DFT results

[r2SCAN meta-GGA] MnFePtNi₅ (No. 38): density of states within about 0.2 eV of the Fermi level = 0.435 states/eV per atom, spin polarisation near the Fermi level = -35.61 %, shear modulus (Hill average) = 99.41 GPa, Young's modulus (Hill average) = 256.1 GPa, largest spin moment on one atom = 3.734 μB, Poisson's ratio (Hill average) = 0.288
[r2SCAN meta-GGA] Pd₅S (No. 12): bulk modulus = 157 GPa
[r2SCAN meta-GGA] Ca₃FeNb₂O₉ (No. 164), at 12 GPa (remark: doubtful): volume = 11.6 Å³/atom
[HSE06 hybrid DFT] In₂Ga₃Al₂N₇ (No. 160): calculated band gap = 1.75 eV
[HSE06 hybrid DFT] In₄Ga₂AlAs₇ (No. 5), under biaxial strain of +1.6% in the (001) plane: calculated band gap = 0.69 eV
[rVV10] C₆H₅PO₃ (No. 11), at 1 GPa (remark: doubtful): electron effective mass = 1.97 m_e
[HSE06 hybrid DFT] CsCl-type iron monosilicide, under biaxial strain of +0.5% in the (111) plane: energy relative to the unstrained cell = 0.578 meV/atom, mean in-plane stress, positive in tension = 1.829 GPa
[DD-r2SCANH] scandium oxide (Sc₂O₃) (No. 61): calculated band gap = 6.59 eV [measured: Sc2O3 (Ia-3): band gap = 6.0 eV (approximate)]
[r2SCAN meta-GGA] Ta₂Ti₃ (No. 12): mean distance from the Ti site to its 12 nearest neighbours = 2.983 Å
[SevenNet-0+D3(BJ) (machine-learned potential)] Zn2CdSe3 (Cmc21): lowest optical phonon at the zone centre (negative if imaginary) = 44.04 cm⁻¹
[r2SCAN meta-GGA] Sc₄AsP₃S₈Se₈ (No. 5): formation energy = -0.87 eV/atom
[optPBE-vdW] TiWCo₅IrAl₄ (No. 47): magnetic moment = 0.25 μB/atom